Computed values

beryllium zinc telluride (Be3ZnTe4) (P-43m, #215)
functional: OFR2
formation enthalpy: -0.44 eV atom⁻¹

ilmenite-type ZnGeO3 (R-3, #148)
functional: MACE-MPA-0 (machine-learned potential)
formation enthalpy: -1.70 eV atom⁻¹

zinc mercury sulfide (Zn2HgS3) (I212121, #24)
functional: r²SCAN
formation enthalpy: -0.57 eV atom⁻¹

MgAl2SeS2Te (P1, #1)
functional: SevenNet-0 (machine-learned potential)
formation enthalpy: -1.00 eV atom⁻¹

barium strontium magnesium antimonide (BaSrMgSb2) (Cmc21, #36)
functional: MACE-MPA-0 (machine-learned potential)
formation enthalpy: -0.94 eV atom⁻¹

In3As2Sb (Cmc21)
functional: r²SCAN
formation enthalpy: -0.32 eV atom⁻¹

ZrGeO4 (I41/amd, #141)
functional: r2SCAN+rVV10
remark: doubtful: it includes the strain energy of another functional's geometry
formation enthalpy: -2.85 eV atom⁻¹

Ga2BP3 (Imm2, #44)
functional: r²SCAN
formation enthalpy: -0.38 eV atom⁻¹

ordered Ba0.75Ca0.25S (P4/mmm, #123)
functional: PET-OMAD-S+D3(BJ) (machine-learned potential)
formation enthalpy: -2.22 eV atom⁻¹

In3BN4 (P-43m, #215)
functional: vdW-DF3-opt2
formation enthalpy: -0.07 eV atom⁻¹

intermetallic TaW2Nb2 (I4/mmm, #139)
functional: PBEsol
formation enthalpy: -0.07 eV atom⁻¹

intermetallic SrHg2Ga2 (I4/mmm, #139)
functional: PBEsol+D3(BJ)
remark: doubtful: it includes the strain energy of another functional's geometry
formation enthalpy: -0.41 eV atom⁻¹

Ag2B2Te3Se (C2)
functional: optB88-vdW
remark: doubtful: it includes the strain energy of another functional's geometry
formation enthalpy: 0.15 eV atom⁻¹

hafnium niobium carbide (HfNbC) (R3m, #160)
functional: LDA
formation enthalpy: -0.59 eV atom⁻¹

TaPSe (Immm, #71)
functional: HSE06
formation enthalpy: -0.79 eV atom⁻¹

NaCd2GaSeS3 (Cm, #8)
functional: rVV10
remark: doubtful: it includes the strain energy of another functional's geometry
formation enthalpy: -0.84 eV atom⁻¹

intermetallic Ti2MoCu (P4/mmm, #123)
functional: HSE06
formation enthalpy: -0.09 eV atom⁻¹

radium lanthanum bismuth oxide (Ra2LaBiO6) (R-3, #148)
functional: optB88-vdW
formation enthalpy: -2.64 eV atom⁻¹

WNbGeSi3 (P4/mmm, #123)
functional: PBEsol
formation enthalpy: -0.43 eV atom⁻¹

PbGeSTe (Cm, #8)
functional: vdW-DF3-opt2
formation enthalpy: -0.35 eV atom⁻¹

magnesium cadmium mercury sulfide (MgCdHgS3) (Imm2, #44)
functional: PBEsol
formation enthalpy: -0.75 eV atom⁻¹

CaZn2In (Fm-3m)
functional: HSE06
remark: doubtful: it includes the strain energy of another functional's geometry
formation enthalpy: -0.22 eV atom⁻¹

ordered Ta2.5Nb0.5CN2 (Amm2, #38)
functional: HSE06
remark: doubtful: it includes the strain energy of another functional's geometry
formation enthalpy: -1.01 eV atom⁻¹

CaZn2AlSi (I-4m2)
functional: SevenNet-0 (machine-learned potential)
formation enthalpy: -0.28 eV atom⁻¹

intermetallic Hf2Co (I4/mcm, #140)
functional: r²SCAN
formation enthalpy: -0.21 eV atom⁻¹

intermetallic VWRhPt (Pmmm, #47)
functional: PET-OMat-S (machine-learned potential)
formation enthalpy: -0.35 eV atom⁻¹

Y2AuCu3 (P4mm)
functional: LDA
remark: doubtful: it includes the strain energy of another functional's geometry
formation enthalpy: -0.32 eV atom⁻¹

KCu2VO4 (I-42m)
functional: r2SCAN+rVV10
formation enthalpy: -1.71 eV atom⁻¹

Ca2Y4SO7 (R3m, #160)
functional: r²SCAN
formation enthalpy: -3.44 eV atom⁻¹

intermetallic CaLaPdAg (F-43m, #216)
functional: revTPSS
formation enthalpy: -0.40 eV atom⁻¹

lanthanum cobalt silicide (LaCoSi) (P4/nmm, #129)
functional: r²SCAN
formation enthalpy: -0.65 eV atom⁻¹

lanthanum yttrium hydride (LaYH4) (P4/nmm, #129), 2/2 superlattice
functional: vdW-DF-C09
formation enthalpy: -0.80 eV atom⁻¹